First-principles data

## wurtzite GaN (P63mc), Fe on Ga's site next to a vacancy of Ga, charge -2, spin 3, about C1 symmetry, nucleus: Ga with 4 N at 1.90 to 1.96 Å, 3.17 Å from the atom with the most spin
HSE results
remark: the isotropic part lacks core polarization
Fermi contact term for ⁶⁹Ga: -9.82 MHz
Ga-69 dipolar hyperfine constant A_dip (A∥ = A_iso + 2A_dip): 1.12 MHz